First-principles data

monoclinic ordered MoS1.25Se0.75 (Pm) | HSE06@PBE | calculated band gap 1.11 eV
orthorhombic InGa2P3 (Cmc2_1) | WC | calculated band gap 1.08 eV
chalcopyrite CuGaSe2 | HSE06 | calculated band gap 1.35 eV; vs measured: band gap 1.63 eV (chalcopyrite, 298 K)
monoclinic ordered Ga2AsBr0.5Cl0.5 (Pm) | r2SCAN | calculated band gap 1.14 eV
low cristobalite (SiO2), (100) surface plane, 5.0-Å-thick slab | HSE06 | calculated band gap 7.59 eV; vs measured: bulk SiO2 (amorphous, fused silica): band gap 9.0 eV (298 K)
TiNb2Al9 (C2/m), (100) surface, 20.4 Å film | r²SCAN+rVV10 | calculated band gap 0.00 eV
trigonal Ge2SiC (P3m1) | SCAN | calculated band gap 0.00 eV
tetragonal NiAg (P4/mmm) | PBE | calculated band gap 0.00 eV
Mg2CdZnO4 (Cm), (010) surface, 5.1 Å film | HSE06 | calculated band gap 3.19 eV
SrS, (110)-oriented slab, ~8 Å thick, outermost Sr replaced by Sn | HSE06@PBE | calculated band gap 1.76 eV
trigonal GaAl2As3 (P3m1) | PBE | calculated band gap 1.15 eV
rhombohedral ordered LiTa0.5Nb0.5O3 (R-3), (11-20) surface plane, 5.2-Å-thick slab | AM05 | calculated band gap 3.29 eV